At the r2SCAN level, Zr4TcB2As (P4/mbm) shows a volumetric mass density of 7.15 g/cc, a ΔE vs. competing phases of 108 meV per atom, a cohesive energy of 6.32 eV/atom and an electronic DOS g(EF) of 0.12 per eV per atom.
According to r2SCAN, MgHf2Hg3 (P4/mmm) has a total magnetic moment per atom of 0.00 Bohr magnetons per atom.
At the r2SCAN level, PbEuCl4 (P4/mmm) shows a maximum local magnetic moment of 6.90 μB, a saturation magnetization of 0.48 T and a FM stabilisation energy against the most favourable competing order of 0.0 meV per magnetic atom.
According to PBE0, LiEuCl3 (R3c) has an Eg (PBE0) of 4.56 eV.
At the PBE level, NdCrGe3 (P63/mmc) shows a volumetric mass density of 7.28 g/cc, a ΔE vs. competing phases of 44 meV per atom and an electronic DOS g(EF) of 0.41 per eV per atom.
According to r2SCAN+rVV10, Rb3CrI5Cl (Amm2) has an E_f of -1.33 eV/atom.
According to r2SCAN, V3Re5B4 (Amm2) has a rigidity modulus of 163 GPa and a Young's modulus of 422 GPa.
According to r2SCAN+U, NdCu3FeTi3O12 (R-3) (remark: 4f levels left out) has a calculated bandgap energy of 0.90 eV.
According to r2SCAN, CaBeSiO4 (P-1) has a volume of 10.9 A^3/atom.
According to r2SCAN, Ag2ZnTe2 (P42/nmc) has an E_f of -0.20 eV/atom.
At the vdW-DF3-opt2 level, KSnAs (P63mc) shows a total magnetic moment per atom of 0.00 Bohr magnetons per atom.
At the r2SCAN level, PdCuAuZn (P4/nmm) shows a volume of 14.2 A^3/atom.